crystal & symmetry & system & method & remark & result & measured \\
\hline
Al4NAs2Sb & Pmm2 & - & PBEsol & - & density of states within about 0.2 eV of the Fermi level 0.073 states/eV per atom & - \\
LaNiGa$_{2}$ & Cmmm & P = 3 GPa & LDA & - & density of states within about 0.2 eV of the Fermi level 0.699 states/eV per atom & - \\
C54 TiSi$_{2}$ & - & under uniaxial strain of +2% in the [001] direction, other dimensions fixed & PBEsol & - & density of states within about 0.2 eV of the Fermi level 0.380 states/eV per atom; energy relative to the unstrained cell 6.714 meV/atom; uniaxial stress, positive in tension 8.019 GPa & - \\
FeRu & P4/mmm & uniaxially strained by -0.5% along [100] & PBE+D2 & doubtful & density of states within about 0.2 eV of the Fermi level 1.336 states/eV per atom; mean Fermi velocity 4.474 10⁵ m/s; energy relative to the unstrained cell 0.475 meV/atom; uniaxial stress, positive in tension -2.529 GPa & - \\
PtPdGeSi & P2$_{1}$/m & - & PBE & - & density of states within about 0.2 eV of the Fermi level 0.275 states/eV per atom & - \\
ordered Hf$_{0.5}$Zr$_{0.5}$C & R$\bar{3}$m & +2.4% (11$\bar{2}$0) biaxial strain & PBEsol & - & density of states within about 0.2 eV of the Fermi level 0.151 states/eV per atom; mean Fermi velocity 5.915 10⁵ m/s; energy relative to the unstrained cell 23.04 meV/atom; mean in-plane stress, positive in tension 11.92 GPa & - \\
WTiO4 & Cmmm & +3% biaxial strain in the (010) plane & TPSS & - & density of states within about 0.2 eV of the Fermi level 0.677 states/eV per atom & - \\
MnVAs$_{2}$ & P$\bar{3}$m1 & - & LDA & - & density of states within about 0.2 eV of the Fermi level 0.858 states/eV per atom; mean Fermi velocity 2.472 10⁵ m/s; spin polarisation near the Fermi level -11.99 %; largest spin moment on one atom 2.479 μB & - \\
Ni$_{3}$Ag & Fm$\bar{3}$m & - & LAK & - & density of states within about 0.2 eV of the Fermi level 0.955 states/eV per atom; mean Fermi velocity 2.806 10⁵ m/s; spin polarisation near the Fermi level -72.25 %; largest spin moment on one atom 0.842 μB & - \\
PdF$_{2}$ & P4$_{2}$/mnm & in the NiF$_{2}$ lattice & PBEsol & - & density of states within about 0.2 eV of the Fermi level 0.656 states/eV per atom & - \\
hexagonal close-packed Li & - & - & r2SCAN+rVV10 & - & density of states within about 0.2 eV of the Fermi level 0.456 states/eV per atom; mean Fermi velocity 8.440 10⁵ m/s & - \\
GeSi$_{4}$C & Imm2 & - & GFN1-xTB (tight binding) & - & density of states within about 0.2 eV of the Fermi level 0.037 states/eV per atom & - \\
LiNbO3-type MnSnO$_{3}$ & - & - & PBE & doubtful & density of states within about 0.2 eV of the Fermi level 0.073 states/eV per atom & - \\
AuAg & Pm & - & RPBE & - & density of states within about 0.2 eV of the Fermi level 0.266 states/eV per atom & - \\
Au2Ni3In2 & Cm & - & r2SCAN & - & density of states within about 0.2 eV of the Fermi level 0.567 states/eV per atom & - \\
WGeSi & I4mm & +1.5% (001) biaxial strain & PBE & - & density of states within about 0.2 eV of the Fermi level 0.162 states/eV per atom; mean Fermi velocity 4.613 10⁵ m/s; energy relative to the unstrained cell 8.659 meV/atom; mean in-plane stress, positive in tension 6.189 GPa & - \\
GaPb & C2/m & in the AlPb lattice & PBEsol & - & density of states within about 0.2 eV of the Fermi level 0.412 states/eV per atom; mean Fermi velocity 11.05 10⁵ m/s & - \\
Rh$_{2}$Ni & P$\bar{3}$m1 & - & LDA & - & density of states within about 0.2 eV of the Fermi level 1.625 states/eV per atom; mean Fermi velocity 3.418 10⁵ m/s; spin polarisation near the Fermi level -6.67 %; largest spin moment on one atom 0.199 μB & - \\
Li$_{2}$MnCoP$_{2}$ & P$\bar{4}$m2 & - & PBE & - & density of states within about 0.2 eV of the Fermi level 0.544 states/eV per atom; shear modulus (Hill average) 49.26 GPa; Young's modulus (Hill average) 122.0 GPa; elastic constant C11 170.6 GPa; elastic constant C12 45.66 GPa; elastic constant C13 41.45 GPa & - \\
Mg$_{2}$Co$_{3}$O$_{5}$ & I$\bar{4}$m2 & - & vdW-DF-cx & - & density of states within about 0.2 eV of the Fermi level 0.691 states/eV per atom; spin polarisation near the Fermi level -36.31 %; largest spin moment on one atom 2.310 μB & - \\
cubic NbN & - & - & PBE & - & density of states within about 0.2 eV of the Fermi level 0.497 states/eV per atom & - \\
AgBr₆K₂W & Fm3̄m, No. 225 & - & PBE & - & density of states within about 0.2 eV of the Fermi level 1.193 states/eV per atom & - \\
CuZn & Pm$\bar{3}$m & in the AuZn lattice & WC & - & density of states within about 0.2 eV of the Fermi level 0.282 states/eV per atom; mean Fermi velocity 13.15 10⁵ m/s; shear modulus (Hill average) 13.31 GPa; Young's modulus (Hill average) 35.31 GPa; elastic constant C11 36.01 GPa; elastic constant C12 32.83 GPa & unstrained CuZn (Pm-3m): shear modulus 36.9 GPa (298 K, Hill average of single-crystal elastic constants, ultrasonic); unstrained CuZn (bcc): Young's modulus 98.067 GPa (polycrystal); unstrained CuZn (bcc, Pm-3m): C12 109.7 GPa (single crystal, ordered); unstrained CuZn (beta-brass, Pm-3m): C11 127.9 GPa (single crystal, 298 K, ultrasonic pulsing) \\
CsBi2 & Fd-3m & - & LDA & doubtful & density of states within about 0.2 eV of the Fermi level 0.716 states/eV per atom & - \\
ordered Sn$_{0.2}$Si$_{0.3}$Ge$_{0.5}$ & R3m & uniaxially strained by -3% along [1$\bar{1}$00] & PBE & - & density of states within about 0.2 eV of the Fermi level 0.081 states/eV per atom; energy relative to the unstrained cell 6.689 meV/atom; uniaxial stress, positive in tension -2.657 GPa & - \\
Zr$_{2}$NbN$_{3}$ & P$\bar{3}$m1 & - & optB88-vdW & - & density of states within about 0.2 eV of the Fermi level 0.367 states/eV per atom & - \\
In$_{2}$SbBr & P$\bar{6}$m2 & - & rev-vdW-DF2 & - & density of states within about 0.2 eV of the Fermi level 0.291 states/eV per atom & - \\
Si$_{3}$C$_{2}$ & Imm2 & - & r2SCAN+rVV10 & - & density of states within about 0.2 eV of the Fermi level 0.129 states/eV per atom & - \\
RhCo$_{4}$Ag & P$\bar{6}$ & +4.5% (10$\bar{1}$0) biaxial strain & r2SCAN & - & density of states within about 0.2 eV of the Fermi level 0.887 states/eV per atom; spin polarisation near the Fermi level -66.87 %; largest spin moment on one atom 2.107 μB & - \\
EuAgBi & P63/mmc & +2% biaxial strain in the (0001) plane & PBE & doubtful & density of states within about 0.2 eV of the Fermi level 0.172 states/eV per atom; spin polarisation near the Fermi level 41.07 % & - \\
Sb$_{2}$AlP$_{3}$ & P$\bar{6}$m2 & - & PBEsol & - & density of states within about 0.2 eV of the Fermi level 0.300 states/eV per atom & - \\
hcp Al & P6$_{3}$/mmc & - & revTPSS & - & density of states within about 0.2 eV of the Fermi level 0.415 states/eV per atom; mean Fermi velocity 14.63 10⁵ m/s & - \\